| formula | system | method | remark | O K-edge absorption cross section at the 1st of 2 peaks [Mb] | O K-edge XAS peak cross-section (peak 2 of 2) [Mb] |
|---|---|---|---|---|---|
| InGaZnO4 quenched into the amorphous state at 3 K ps⁻¹ | O atom (of a hydroxyl; neighbours In at 2.22 Å (which has 6 O), In at 2.25 Å (6 O), Zn at 2.32 Å (5 O); H at 0.976 Å; 0.98 Å from the defect) at interstitial H (charge +1; as a hydroxyl; nearest metals Zn at 2.3 Å, In at 2.7 Å, In at 2.7 Å, In at 2.8 Å and Zn at 3.0 Å), spectral broadening 1 eV, measured ZnO peak used as the energy calibration standard | r2SCAN with a full core hole | not checked against measurements; a learned potential made the glass | 1.29 | 1.20 |